Within r2SCAN+D4, CaBiO2I (space group I4mm) is found to have a calculated minimum direct band gap of 2.818 eV.

MgAgSn2 (space group P4/mmm) was studied in PET-OMAD-S (machine-learned potential), where its Voigt–Reuss–Hill shear modulus equals 8.04 GPa, its modulus of elasticity (Hill average) equals 23.02 GPa, its single-crystal elastic constant C11 equals 63.73 GPa, its single-crystal elastic constant C12 equals 60.26 GPa, its single-crystal elastic constant C13 equals 44.86 GPa and its single-crystal elastic constant C33 equals 76.97 GPa.

Within r2SCAN+D3(BJ), monoclinic Y₃BiS₄Se₂ (space group Pm, no. 6) is found to have a ΔE_f of -1.9 eV atom⁻¹.

Within r²SCAN, rhombohedral Al₂GaSb₃ (space group R3, no. 146) is found to have a ΔE_f of -0.2 eV atom⁻¹.

ZrWSn2Se8 (space group C2/m) was studied in BEEF-vdW, where its atomic volume equals 28 Å3/atom.

Within N12, orthorhombic ZrGeO₄ (space group Cmmm, no. 65) is found to have a B_0 of 220 GPa. Measurements on ZrGeO4 (I41/a) find a bulk modulus of 238 GPa.

Within HISS, Ta2Tl (space group I4/mmm) is found to have an atomic volume of 19 Å3/atom.

Within PBEsol, trigonal Sr₃Ga₃Ge₂SbO₁₄ (space group P321, no. 150) is found to have a Voigt–Reuss–Hill shear modulus of 42.29 GPa, a modulus of elasticity (Hill average) of 111.5 GPa, a single-crystal elastic constant C11 of 143.9 GPa, a single-crystal elastic constant C12 of 73.58 GPa and a single-crystal elastic constant C13 of 74.09 GPa.

Within PET-MAD-S 1.6 (machine-learned potential), orthorhombic Mg₂CdZnTe₄ (space group Pmm2, no. 25) is found to have an atomic volume of 33 Å3/atom.

Within WC, tetragonal Ba₂MoO₄ (space group I4/mmm, no. 139) is found to have an average DOS within approximately ±0.2 eV of the Fermi level of 0.391 states/eV per atom.

monoclinic SnGe₅SiC (space group Pm, no. 6) was studied in PET-OMAD-S (machine-learned potential), where its Voigt–Reuss–Hill shear modulus equals 42.96 GPa, its modulus of elasticity (Hill average) equals 108.8 GPa, its ω_max(Γ) of the simulation cell equals 611.6 cm-1, its Poisson's ratio (Hill) equals 0.267, its empirical Vickers hardness estimate equals 6.487 GPa and its longitudinal sound velocity v_l (polycrystalline) equals 5.047 km s⁻¹.

Within PET-MAD-S 1.6 (machine-learned potential), tetragonal K₄GaBr₅ (space group I4, no. 79) is found to have a ΔE_f of -1.8 eV atom⁻¹.